When In3AlAs4 (space group P3m1) is calculated with HISS+SOC, the computed electronic band gap is 1.1 eV. When YSe2 (yttrium diselenide) (space group No. 129) is calculated with PBEsol, the computed electronic band gap is 0.0 eV.